Crystal	Symmetry	Method	Remark	Formation energy referenced to the F-43m phases of ZrRuIrAl and ZrRuIrIn [meV per atom]
Zr3Ru3Ir3AlIn2	Imm2	optB86b-vdW	doubtful: it includes the strain energy of another functional's geometry	1.028